r²SCAN on HSE06 geometries gives Sb on Si's site in β-Si3N4 (space group P63/m) (charge 0, spin 1/2, about Cs symmetry, nucleus: N with 2 Si at 1.67 to 1.70 Å and 1 Sb at 2.03 Å, 2.03 Å from the atom with the most spin, mean of 2 alike) (remark: this charge is never the stable one; in a test radical the isotropic part was over 25% off the all-electron value) an a_iso(¹⁴N) of 78.6 MHz and a dipolar hyperfine coupling T of ¹⁴N (A∥ = A_iso + 2T) of 11.3 MHz.
DD-PBE0 on HSE06 geometries gives the complex formed by a vacancy on the gallium sublattice and gallium-site aluminum in GaN (charge -2, spin 1/2, about C1 symmetry, nucleus: N with 4 Ga at 1.94 to 1.96 Å, 2.97 Å from the atom with the most spin) an a_iso(¹⁴N) of 4.57 MHz, a dipolar hyperfine coupling T of ¹⁴N (A∥ = A_iso + 2T) of 2.13 MHz, a ¹⁴N nuclear quadrupole coupling constant of -0.05 MHz and a net spin within the atom's Voronoi cell of 0.037 electrons.